First-principles data

| Compound | Case | Theory | Remark | Incorporation energy relative to the isolated gas species (negative if bound) [eV] |
|---|---|---|---|---|
| densified amorphous SiO2 | one CO2 molecule, at one cell's lowest site, centred 2.48 Å from the nearest atom of the undisturbed glass, closest contact C to O 2.58 Å | rev-vdW-DF2 on r2SCAN+rVV10 geometries | not checked against measurements; the glass is a bond-switching model | 0.14 |